Compound  Case  Method  Remark  Thermochemical threshold at 0 K [eV]
gas-phase loss of neutral bis(trimethylsilyl)amido from GaCl2(hmds) on electron-impact ionization, giving GaCl2⁺ and 2 e⁻  hmds: bis(trimethylsilyl)amido  r2SCAN-D4//ωB97X-D3(BJ)  not checked against measurements  11.97
the gas-phase dissociative electron attachment e⁻ + NbCl5(C2H4) → NbCl4(C2H4) + Cl⁻  -  r2SCAN-D4//ωB97X-D3(BJ)  not checked against measurements  -0.55
gas-phase dissociative ionization e⁻ + Ti(NMe2)3(OSiH3) → Ti(NMe2)3 + SiH3O⁺ (rearranged) + 2 e⁻  -  PBE0-D3(BJ)//ωB97X-D3(BJ)  not checked against measurements  11.50
gas-phase dissociative electron attachment e⁻ + W(CO)4(NCMe) → W(CO)3(NCMe)⁻ (rearranged) + CO  NCMe: acetonitrile  B2GP-PLYP-D3(BJ)//ωB97X-D3(BJ)  not checked against measurements  -0.10
the gas-phase dissociative ionization e⁻ + Mg(NH2)(NHtBu) → Mg(NHtBu) + NH2⁺ + 2 e⁻  -  r2SCAN-D4//ωB97X-D3(BJ)  not checked against measurements  14.44
gas-phase dissociative electron attachment e⁻ + SbH2(OSiMe3) → SbH(OSiMe3) + H⁻  -  r2SCAN-D4//ωB97X-D3(BJ)  not checked against measurements  1.95
gas-phase ion-pair formation e⁻ + MoCl(NCMe)2 → MoCl(NCMe)⁻ (rearranged) + MeCN⁺ + e⁻  NCMe: acetonitrile  B2GP-PLYP-D3(BJ)//ωB97X-D3(BJ)  not checked against measurements  12.72
gas-phase dissociative ionization e⁻ + Co(MeCp)(C4H6) → Co(MeCp) + 1,3-C4H6⁺ + 2 e⁻  ligand: butadiene  r2SCAN-D4//ωB97X-D3(BJ)  not checked against measurements  11.87
gas-phase dissociative electron attachment e⁻ + AlMe2(OtBu) → AlMe2 + OtBu⁻  -  CCSD(T)//ωB97X-D3(BJ)  not checked against measurements  3.30
gas-phase dissociative electron attachment e⁻ + CoCp(PF3) → Co(PF3) + Cp⁻  -  r2SCAN-D4//ωB97X-D3(BJ)  not checked against measurements  2.39
the gas-phase dissociative ionization e⁻ + Ru(NH2)(hfac)(CO)2 → Ru(NH2)(hfac)(CO) + CO⁺ + 2 e⁻  hfac: hexafluoroacetylacetonato  ωB97M-V//ωB97X-D3(BJ)  not checked against measurements; a ground state's spin is unsure  15.53
gas-phase dissociative ionization e⁻ + GeMe3(NMe2) → GeMe3 + NMe2⁺ (rearranged) + 2 e⁻  -  CCSD(T)//ωB97X-D3(BJ)  not checked against measurements  9.10
electron-impact cracking of ZrF4(PH3) gas to ZrF4⁺ + PH3 + 2e⁻  -  CCSD(T)//ωB97X-D3(BJ)  not checked against measurements  14.52
gas-phase dissociative ionization e⁻ + TeCl(NHtBu) → Te(NHtBu) + Cl⁺ + 2 e⁻  -  CCSD(T)//ωB97X-D3(BJ)  not checked against measurements  15.65
gas-phase ion-pair formation e⁻ + BMe2(OPh) → BMe(OPh)⁺ + CH3⁻ + e⁻  -  B2GP-PLYP-D3(BJ)//ωB97X-D3(BJ)  not checked against measurements  10.05
gas-phase dissociative electron attachment e⁻ + IrCp(N2) → Ir(N2) + Cp⁻  -  CCSD(T)//ωB97X-D3(BJ)  not checked against measurements  1.76